First-principles data

Task: estimate the SCAN result for MgP2Ru (R3m, No. 160).
Answer: density of states within about 0.2 eV of the Fermi level 0.840 states/eV per atom and mean Fermi velocity 3.411 10⁵ m/s

Q: What does rev-vdW-DF2 give for AlB2-type B2Y (P6/mmm, No. 191)?
A: The density of states within about 0.2 eV of the Fermi level is 0.325 states/eV per atom, the mean Fermi velocity is 6.031 10⁵ m/s, the shear modulus (Hill average) is 152.1 GPa, the Young's modulus (Hill average) is 349.6 GPa, the elastic constant C11 is 359.9 GPa and the elastic constant C12 is 51.60 GPa.

Q: What does DFT-LDA give for CaCuP (P63/mmc, No. 194) (remark: doubtful)?
A: The density of states within about 0.2 eV of the Fermi level is 0.101 states/eV per atom.

Q: What does optB88-vdW give for dhcp Al (P63/mmc, No. 194) (at 1.5 GPa)?
A: The density of states within about 0.2 eV of the Fermi level is 0.406 states/eV per atom and the mean Fermi velocity is 13.10 10⁵ m/s.

Q: What does DFT (r2SCAN) give for Pt2IrNiSi4 (Pm)?
A: The density of states within about 0.2 eV of the Fermi level is 0.233 states/eV per atom.

Task: estimate the DFT (PBEsol) result for RuNi2Al6 (P-3m1).
Answer: density of states within about 0.2 eV of the Fermi level 0.494 states/eV per atom

Task: estimate the DFT (PBE) result for Ga6GdNa (P4/mmm, No. 123) (-1.5% biaxial strain in the (110) plane).
Answer: density of states within about 0.2 eV of the Fermi level 0.493 states/eV per atom, spin polarisation near the Fermi level -5.95 %, largest spin moment on one atom 6.799 μB, energy relative to the unstrained cell 2.753 meV/atom and mean in-plane stress, positive in tension -1.456 GPa

Task: estimate the DFT (PBE) result for CoGePd3Si3 (Pm, No. 6) (+1% biaxial strain in the (001) plane).
Answer: density of states within about 0.2 eV of the Fermi level 0.305 states/eV per atom, energy relative to the unstrained cell 1.872 meV/atom and mean in-plane stress, positive in tension 2.075 GPa

Task: estimate the optB88-vdW result for RhTi (Pm-3m, No. 221) (on the lattice of FeRh).
Answer: density of states within about 0.2 eV of the Fermi level 1.345 states/eV per atom and mean Fermi velocity 3.605 10⁵ m/s

Q: What does WC give for Ge3Pb (P-4m2, No. 115) (on the lattice of SnGe3) (remark: doubtful)?
A: The density of states within about 0.2 eV of the Fermi level is 0.089 states/eV per atom.

Task: estimate the DFT (r2SCAN) result for B2Ir3Pt3Ti2 (P4mm, No. 99).
Answer: density of states within about 0.2 eV of the Fermi level 0.436 states/eV per atom

Q: What does LAK give for RuCuAl4 (Cmmm) (-1.5% biaxial strain in the (100) plane, other dimensions held)?
A: The density of states within about 0.2 eV of the Fermi level is 0.283 states/eV per atom.